When an ultrathin sheet of ordered MoS₀.₅Se₁.₅ (+1% uniaxial strain along a shortest lattice vector) is calculated with RPBE, the energy relative to the unstrained cell is 0.895 meV/atom and the uniaxial stress, positive in tension is 0.985 N/m.

When Ge5Si2C (space group P3m1) (-1.5% uniaxial strain along [11-20]) is calculated with MACE-MPA-0 (machine-learned potential), the energy relative to the unstrained cell is 1.369 meV/atom and the uniaxial stress, positive in tension is -1.453 GPa.

We ran DFT-LDA on Pb₂MgMoO₆ (space group I4/m, tetragonal) (-1% biaxial strain in the (001) plane) and found that its energy relative to the unstrained cell is 1.625 meV/atom and its mean in-plane stress, positive in tension is -2.182 GPa.

When an ultrathin sheet of Ge₂BiSb₃Te₈ (+0.75% biaxial strain in its plane) is calculated with MACE-MPA-0 (machine-learned potential), the energy relative to the unstrained cell is 0.680 meV/atom and the mean in-plane stress, positive in tension is 0.627 N/m.

We ran SevenNet-0+D3(BJ) (machine-learned potential) on CuInP2Se6 (space group P-31c) (+1.5% biaxial strain in the (0001) plane) and found that its energy relative to the unstrained cell is 2.214 meV/atom and its mean in-plane stress, positive in tension is 1.037 GPa.

When ordered Si₀.₅Ge₀.₅ (space group P3̄m1, trigonal) (+3% biaxial strain in the (0001) plane) is calculated with GFN1-xTB (tight binding), the energy relative to the unstrained cell is 19.92 meV/atom and the mean in-plane stress, positive in tension is 4.258 GPa.

When ZrTiNbN3 (space group P3m1) (+1.8% shear strain between [11-20] and [0001]) is calculated with PET-OMat-S (machine-learned potential), the energy relative to the unstrained cell is 1.888 meV/atom and the shear stress is 3.058 GPa.

When ZnSnO3 (space group C2/m) (+1.2% uniaxial strain along [010]) is calculated with DFT (r2SCAN), the energy relative to the unstrained cell is 1.273 meV/atom and the uniaxial stress, positive in tension is 2.783 GPa.